Computed values

When tetragonal KTl(HF2)2 (I422) is calculated with r²SCAN, the valence-band separation Ev1 − Ev2 is 2.31 eV.

We ran r²SCAN on bixbyite Sc2O3 and found that its valence-band separation Ev1 − Ev2 is 0.00 eV.